First-principles data

HISS run on PtTe2 (P-3m1) finished: density of states within about 0.4 eV of the Fermi energy = 0.250 states/eV per atom
r²SCAN+SOC run on Ta2RuPt (I4/mmm) finished: density of states within about 0.4 eV of the Fermi energy = 0.703 states/eV per atom
BEEF-vdW run on orthorhombic Cu7PtAu (Imm2) finished: density of states within about 0.4 eV of the Fermi energy = 0.301 states/eV per atom
r²SCAN run on monoclinic Ti2VNb2Cr2 (C2/m) finished: density of states within about 0.4 eV of the Fermi energy = 1.278 states/eV per atom, mixing enthalpy with respect to C2/m Ti3Nb2Cr2 and C2/m V3Nb2Cr2 = 26.90 meV per atom
MS0 run on rhombohedral Pt3Pd5 (R-3m), Au substituting for Pd (site 3 of 3), substituted fraction x = 1/20 finished: density of states within about 0.4 eV of the Fermi energy = 1.525 states/eV per atom
r²SCAN run on Co2FeAl (Fm-3m), Si substituting for Al, 1 in 8 (remark: doubtful) finished: density of states within about 0.4 eV of the Fermi energy = 0.283 states/eV per atom, spin polarisation near the Fermi level = 26.90 %
HSE run on tetragonal ZrNi2Si2 (I4/mmm), Ag substituting for Zr, substituted fraction x = 1/5 finished: density of states within about 0.4 eV of the Fermi energy = 0.357 states/eV per atom
HISS run on V5MoFe2 (I4/mmm), Cr substituting for Mo, 1 in 4 finished: density of states within about 0.4 eV of the Fermi energy = 0.384 states/eV per atom
r²SCAN run on rhombohedral Fe7Ni (R-3m) finished: density of states within about 0.4 eV of the Fermi energy = 0.547 states/eV per atom, spin polarisation near the Fermi level = -46.87 %, maximum spin magnetic moment on a single atom = 2.819 Bohr magnetons
GGA-PBEsol run on cubic La2Ir2O7 (Fd-3m), P substituting for O (next to 4 La), substituted fraction x = 1/28 finished: density of states within about 0.4 eV of the Fermi energy = 0.385 states/eV per atom
GGA-PBEsol run on monoclinic Ag5Cu6Al (Cm), neutral vacant Ag site (next to 5 Ag, 2 Al and 5 Cu), cell size N_atoms = 36 finished: density of states within about 0.4 eV of the Fermi energy = 0.290 states/eV per atom
r²SCAN+SOC run on tetragonal Hf4PdCu (P4/mmm), neutral Pd antisite on the Cu site, cell size N_atoms = 54 finished: density of states within about 0.4 eV of the Fermi energy = 0.636 states/eV per atom
r²SCAN+D3(BJ)-ATM run on tetragonal SrAu4As2 (P42/mnm), neutral Au antisite on the As site, cell size N_atoms = 28 finished: density of states within about 0.4 eV of the Fermi energy = 0.263 states/eV per atom
HSE run on tetragonal Mg2Sc2RhAg3 (I4/mmm) finished: density of states within about 0.4 eV of the Fermi energy = 0.484 states/eV per atom, mixing enthalpy with respect to P4/mmm Sc4RhAg3 and P4/mmm Mg4RhAg3 = -5.350 meV per atom
r²SCAN run on La3PdGa3Ge2 (P-62m) finished: density of states within about 0.4 eV of the Fermi energy = 0.420 states/eV per atom
vdW-DF2 run on trigonal HfTaSe3Te (P3m1), Sb substituting for Te, substituted fraction x = 1/4 finished: density of states within about 0.4 eV of the Fermi energy = 0.381 states/eV per atom